{"compound": "Fr2NaFeCl6", "space_group": "Fm-3m", "method": "r2SCAN+rVV10", "maximum atom-resolved spin moment [Bohr magnetons]": 4.073}
{"compound": "monoclinic ZnCaTeO5", "space_group": "No. 15", "system": "neutral zinc-on-tellurium antisite defect, 32-atom cell", "method": "r²SCAN", "maximum atom-resolved spin moment [Bohr magnetons]": 0.697}
{"compound": "FeSO4", "space_group": "Pnma", "experiment": "FeSO4 (CrVO4 type, Cmcm): ordered moment 4.1 μB (for Fe)", "method": "r²SCAN", "maximum atom-resolved spin moment [Bohr magnetons]": 3.526}
{"compound": "BaCdS2", "space_group": "Pnma", "system": "Tl substituting for Cd, 1 in 8", "method": "r²SCAN", "maximum atom-resolved spin moment [Bohr magnetons]": 0.190}
{"compound": "monoclinic VCsS2", "space_group": "No. 15", "system": "(001) face, 10.3 Å film", "method": "GGA-PBEsol", "maximum atom-resolved spin moment [Bohr magnetons]": 1.742}
{"compound": "cubic CrK3H6", "space_group": "No. 225", "system": "(110) face, 5.9 Å film", "method": "HSE12s", "maximum atom-resolved spin moment [Bohr magnetons]": 2.449}
{"compound": "Ca5MnSe6", "space_group": "C2/m", "method": "GGA-PBEsol", "maximum atom-resolved spin moment [Bohr magnetons]": 4.465}
{"compound": "tetragonal rutile SnO2", "system": "arsenic-on-oxygen substitution, 1 in 16", "method": "PBEsol+SOC", "maximum atom-resolved spin moment [Bohr magnetons]": 0.346, "maximum magnitude of the site-projected orbital moment [Bohr magnetons]": 0.006}
{"compound": "tetragonal spinel Cr2CuO4", "system": "nickel-on-copper substitution, 1 in 4", "method": "r²SCAN", "maximum atom-resolved spin moment [Bohr magnetons]": 2.517}
{"compound": "K2P3", "space_group": "Fddd", "system": "Sr substituting for K (8-fold site), 1 in 16", "method": "DD-r2SCANH", "maximum atom-resolved spin moment [Bohr magnetons]": 0.086}
{"compound": "orthorhombic Al12In11CdN24", "space_group": "No. 38", "method": "GGA-PBEsol", "remark": "doubtful: the moment doesn't fit the electron count, so bands are partly filled on this k-mesh", "maximum atom-resolved spin moment [Bohr magnetons]": 0.149}
{"compound": "Hf4Se", "system": "(100)-oriented slab, about 8 Å thick, with Ti for the outermost Hf", "method": "GGA-PBEsol", "remark": "doubtful", "maximum atom-resolved spin moment [Bohr magnetons]": 0.888}
{"compound": "rhombohedral ZnSrO2", "space_group": "No. 166", "system": "nitrogen-on-oxygen substitution, 1 in 14", "method": "r²SCAN", "remark": "doubtful: two programs disagree under PBEsol", "maximum atom-resolved spin moment [Bohr magnetons]": 0.602}
{"compound": "rhombohedral CrBiF6", "space_group": "No. 148", "method": "r2SCAN+rVV10", "maximum atom-resolved spin moment [Bohr magnetons]": 2.543}
{"compound": "trigonal VAgK2Cl6", "space_group": "No. 164", "system": "(10-10) face, 17.8 Å film", "method": "HSE", "maximum atom-resolved spin moment [Bohr magnetons]": 1.845}
{"compound": "cubic FeYF6", "space_group": "No. 225", "system": "(001) face, 8.2 Å film", "method": "r2SCAN+rVV10", "maximum atom-resolved spin moment [Bohr magnetons]": 4.029}
{"compound": "Be16PO15", "space_group": "Cm", "method": "GGA-PBEsol", "maximum atom-resolved spin moment [Bohr magnetons]": 0.296}
{"compound": "rhombohedral AlLaO3", "system": "tungsten-on-aluminum substitution, 1 in 8", "method": "DFT-LDA", "remark": "doubtful: differences from other cells or methods may come from unequal k-meshes, smearings or other settings", "maximum atom-resolved spin moment [Bohr magnetons]": 1.975}
{"compound": "trigonal CrTl2NaCl6", "space_group": "No. 164", "system": "(10-10) face, 17.9 Å film", "method": "HSE", "maximum atom-resolved spin moment [Bohr magnetons]": 2.878}
{"compound": "orthorhombic Mn2CaNAs", "space_group": "No. 63", "method": "r2SCAN+rVV10", "maximum atom-resolved spin moment [Bohr magnetons]": 3.305}
{"compound": "monoclinic Al15Ru8Sb", "space_group": "No. 5", "method": "r2SCAN+rVV10", "maximum atom-resolved spin moment [Bohr magnetons]": 0.001}
{"compound": "trirutile Ta2ZnO6", "system": "molybdenum-on-zinc substitution, 1 in 4", "method": "r²SCAN", "remark": "doubtful: two programs disagree under PBEsol", "maximum atom-resolved spin moment [Bohr magnetons]": 1.383}
{"compound": "NiSO4", "space_group": "Cmcm", "system": "neutral S vacancy, 48-atom cell", "method": "r²SCAN", "remark": "not the ground state", "maximum atom-resolved spin moment [Bohr magnetons]": 1.745}
{"compound": "Ca2CrTaO6", "space_group": "C2/m", "method": "r²SCAN", "remark": "not the ground state", "maximum atom-resolved spin moment [Bohr magnetons]": 2.511}
{"compound": "NiB4O7", "space_group": "Cmcm", "method": "GGA-PBEsol", "maximum atom-resolved spin moment [Bohr magnetons]": 1.599}
{"compound": "monoclinic Ni2Ba6S3O5", "space_group": "No. 5", "method": "PBEsol+U", "maximum atom-resolved spin moment [Bohr magnetons]": 1.461}
{"compound": "trigonal NiCo3Ru2", "space_group": "No. 156", "system": "(11-20) face, 3.9 Å film", "method": "HSEsol", "maximum atom-resolved spin moment [Bohr magnetons]": 2.217}
{"compound": "rhombohedral CaPS3", "space_group": "No. 148", "system": "neutral interstitial calcium, 40-atom cell", "method": "DFT-LDA", "maximum atom-resolved spin moment [Bohr magnetons]": 0.000}
{"compound": "tetragonal MnCuCs2Cl6", "space_group": "No. 139", "method": "M06-SX", "remark": "doubtful", "maximum atom-resolved spin moment [Bohr magnetons]": 4.543}
{"compound": "orthorhombic CuRb2Cl2Br2", "space_group": "No. 64", "method": "HSE", "maximum atom-resolved spin moment [Bohr magnetons]": 0.550}
{"compound": "trigonal Nd2CN2O2", "space_group": "No. 164", "method": "TASK", "maximum atom-resolved spin moment [Bohr magnetons]": 2.883}
{"compound": "tetragonal SnMnTl2Te4", "space_group": "No. 121", "method": "DFT-LDA", "remark": "not the ground state", "maximum atom-resolved spin moment [Bohr magnetons]": 4.649}